DFT results

| formula | case | method | remark | result |
|---|---|---|---|---|
| chlorinated monoclinic HfO2(-111), with 2.3 terminal Cl and 6.9 bridging Cl per nm² | reaction Mo(PhEt)2 → Mo(PhEt)* + PhEt (Mo(PhEt)2 = bis(ethylbenzene)molybdenum), 1.31 nm² cell | HSE06-D3(BJ)//r2SCAN+rVV10 | not checked against measurements; includes the strain of a crowded layer | reaction energy (from the separated reactants to the adsorbed products) 0.15 eV; reaction energy (from the separated reactants to the separated products) 0.91 eV; desorption energy of the gaseous product 0.77 eV |
| pristine Cu(111) | trichloro(cyclopentadienyl)hafnium adsorbed on a full inhibitor layer of acetic acid (bound by AcOH → C2H3O2* + ½ H2; 6.7 per nm²), 1.48 nm² surface unit cell | r2SCAN+rVV10 | not checked against measurements | molecular adsorption energy (negative if bound) -0.43 eV |
| clean TiN(100) surface | reaction TiBr4 → TiBr3* + Br*, 1.16 nm² surface unit cell | r2SCAN+rVV10 | this method missed its lab check on barriers | activation barrier (from the adsorbed state) 0.98 eV; transition-state energy (relative to the separated reactants) -3.37 eV |
| Ru(0001) with O adatoms occupying 25% of the hcp hollow sites in a (2×2) array | HfCl4 adsorbed on a full inhibitor layer of aniline (bound by aniline → C6H6N* + ½ H2; 4.0 per nm²), less one molecule per cell,, 1.76 nm² surface unit cell | r2SCAN+rVV10 | - | shortest distance from the molecule's Hf to the surface's Ru 3.38 Å; shortest distance from the molecule's Cl to the surface's Ru 2.46 Å; shortest distance from the molecule's Hf to the surface's O 2.01 Å; height of the precursor's Hf above the undisturbed layer's top heavy atom -2.4 Å; net Bader charge of the adsorbed molecule -0.11 e |
| pristine Mo(110) | reaction ZnEt2 → C4H9Zn* + H* (by C-H scission; ZnEt2 = diethylzinc) at a full inhibitor layer of butanethiol (bound by BuSH → C4H9S* + ½ H2; 5.9 per nm²), 1.54 nm² surface unit cell | r2SCAN+rVV10 | not checked against measurements; the inhibitors move aside, over an unknown barrier; the top may be a constrained point on the way into the layer | transition-state energy (relative to the separated reactants) 1.63 eV; shift of the transition-state energy by the inhibitor (inhibited less uninhibited surface, each at its best site) 3.35 eV |
| Si0.5Ge0.5(100), with OH on each dimer's Si and H on its Ge, on alternate sides of the row | reaction O-[C3H9Si]* + MoCl5 → O-MoCl4* + [C3H9Si]Cl at a full inhibitor layer of (dimethylamino)trimethylsilane (bound by SiMe3(NMe2) + H* → SiC3H9* + C2H7N; 3.3 per nm²), less one molecule per cell,, 1.22 nm² cell | optB88-vdW//r2SCAN+rVV10 | not checked against measurements; one random arrangement of the alloy | reaction energy (from the separated reactants to the adsorbed products) 0.08 eV; reaction energy (from the separated reactants to the separated products) -0.47 eV |
| amorphous MoO3 with 4.1 OH per nm² (a model of molybdenum's native oxide) | reaction Mo(C6H6)2 → Mo(C6H6)* + C6H6, 1.46 nm² cell | rev-vdW-DF2//r2SCAN+rVV10 | r2SCAN+rVV10 missed its lab check on barriers; a higher saddle may lie on the way; a lower path may exist; from a constrained structure, not a true saddle; its electronic state is in doubt; one patch of a glass that a learned potential made; other bonds change too; the path was followed in a higher electronic state | activation barrier (from the adsorbed state) 1.03 eV |
| bare cubic TaN(100), distorted | reaction HfCl4 → HfCl3* + Cl* at a full inhibitor layer of aniline (bound by aniline → C6H6N* + ½ H2; 3.9 per nm²), less one molecule per cell,, 1.54 nm² cell | r2SCAN+rVV10 | not checked against measurements; its electronic state is in doubt; the ideal slab's distortion is peculiar to this cell | transition-state energy (relative to the separated reactants) -2.13 eV; activation barrier (from the adsorbed state) 0.91 eV; reaction energy (from the separated reactants to the adsorbed products) -3.01 eV |
| amorphous Al2O3 with 7.2 OH/nm² | reaction SiMe2(NMe2)2 → SiMe2(NMe2)* + NMe2* (with one of the surface's OH pulled off it and onto the Si in the product's settled form, so that the unit has no bond to the surface; SiMe2(NMe2)2 = bis(dimethylamino)dimethylsilane), 1.11 nm² surface unit cell | rev-vdW-DF2//r2SCAN+rVV10 | not checked against measurements; a product has no bond to the surface, and might desorb; one patch of a glass that a learned potential made; other bonds change too; the slab has a lower form | reaction energy (from the separated reactants to the adsorbed products, with the surface annealed) -1.28 eV |
| clean NiSi(010) facet (space group No. 62 in the Pnma setting, shortest lattice vector b) | MoO2Cl2 adsorbed on a full inhibitor layer of (dimethylamino)trimethylsilane (bound by SiMe3(NMe2) → SiC5H14N* + ½ H2; 0.9 per nm²), 1.13 nm² surface unit cell | rev-vdW-DF2//r2SCAN+rVV10 | not checked against measurements; includes a rearrangement of the surface; the slab has a lower form | molecular adsorption energy (negative if bound) -2.24 eV |
| bare W(110) | dichlorobis(cyclopentadienyl)hafnium adsorbed on a full inhibitor layer of butanethiol (bound by BuSH → C4H9S* + ½ H2; 6.1 per nm²), 1.48 nm² cell, gas at 10 Pa | transition-state theory on optB88-vdW//r2SCAN+rVV10 | not checked against measurements; with estimated vibrations | log10 of the equilibrium fractional coverage by the intact molecule, ignoring reactions (250 °C) -9.7 |
| amorphous SiO2 with 4.1 OH/nm² | reaction O-[C3H9Si]* + TiBr4 → O-TiBr3* + [C3H9Si]Br at a full inhibitor layer of (dimethylamino)trimethylsilane (bound by SiMe3(NMe2) + H* → SiC3H9* + C2H7N; 2.8 per nm²), 1.45 nm² surface unit cell | r2SCAN+rVV10 | not checked against measurements; one patch of a glass that a learned potential made; the slab has a lower form | transition-state energy (relative to the separated reactants) 1.52 eV; activation barrier (from the adsorbed state) 1.99 eV; reaction energy (from the separated reactants to the adsorbed products) 0.01 eV; reaction energy (from the separated reactants to the separated products) -0.16 eV |
| NH2/OH/NH-terminated amorphous Si2N2O (1.7, 3.4 and 3.4 groups/nm², respectively) | reaction N-H* + Hf(OtBu)4 → N-Hf(OtBu)3* + tBuOH (Hf(OtBu)4 = tetrakis(tert-butoxo)hafnium), 1.18 nm² surface unit cell | rev-vdW-DF2//r2SCAN+rVV10 | r2SCAN+rVV10 missed its lab check on barriers; a lower, reacted state exists; crowded by its periodic images; its edge-sharing tetrahedra may be unusually reactive; one patch of a glass that a learned potential made; the slab has a lower form | activation barrier (from the adsorbed state) 0.64 eV |
| Si(100)-(2×1) surface with one NH2 and one H per dimer and all NH2 groups aligned on one side of the row | reaction Mo(CO)6 → MoC6O6(NH2)* (in which the surface's Si-N bond parts, with what it took from the surface in brackets), 10 Pa gas pressure, 1.18 nm² cell | transition-state theory on optB88-vdW//r2SCAN+rVV10 | r2SCAN+rVV10 missed its lab check on sticking probabilities; the product can fall back, so it assumes a further step that takes 1 s; with estimated vibrations | log10 of the net rate per site in s⁻¹, ignoring competing reactions (150 °C) -12.6; log10 of the net rate per site in s⁻¹, ignoring competing reactions (250 °C) -13.2; log10 of the net rate per site in s⁻¹, ignoring competing reactions (350 °C) -13.6; log10 of the net rate per site in s⁻¹, ignoring competing reactions (450 °C) -13.9 |
| a-WO3 with 4.1 OH/nm² (W native oxide model) | reaction O-H* + Mo(PhEt)2 → O-Mo(PhEt)(PhEt·H)* (Mo(PhEt)2 = bis(ethylbenzene)molybdenum), 10 Pa gas pressure, 1.46 nm² cell | transition-state theory on r2SCAN+rVV10 | this method missed its lab check on sticking probabilities; a lower path may exist; a spin crossing wasn't calculated; an electron probably moves on adsorption; one patch of a glass that a learned potential made; the adsorbed molecule is an ion; the path runs on past a lower product; the path was followed in a higher electronic state; the product can fall back, so it assumes a further step that takes 1 s; with estimated vibrations | log10 of the net rate per site in s⁻¹, ignoring competing reactions (150 °C) -9.1; log10 of the net rate per site in s⁻¹, ignoring competing reactions (250 °C) -7.8; log10 of the net rate per site in s⁻¹, ignoring competing reactions (350 °C) -8.1; log10 of the net rate per site in s⁻¹, ignoring competing reactions (450 °C) -9.2 |
| amorphous Si3N4, surface groups: 4.3 NH2/nm² + 4.3 NH/nm² | reaction N-H* + Ru(EtCp)2 → N-Ru(EtCp)* + EtCpH (Ru(EtCp)2 = bis(ethylcyclopentadienyl)ruthenium) at a full inhibitor layer of 1,2-ethanedithiol (bound by ethanedithiol + NH2* → C2H5S2* + NH3; 3.4 per nm²), less one molecule per cell,, 10 Pa gas pressure, 1.16 nm² cell | transition-state theory on ωB97M-V//r2SCAN+rVV10 | not checked against measurements; a lower path may exist; an unconfirmed saddle; its edge-sharing tetrahedra may be unusually reactive; one patch of a glass that a learned potential made; the reference layer relaxed to a lower form; the slab has a lower form; with estimated vibrations | log10 of the rate constant of the reaction from the adsorbed state in s⁻¹ (250 °C) -17.0 |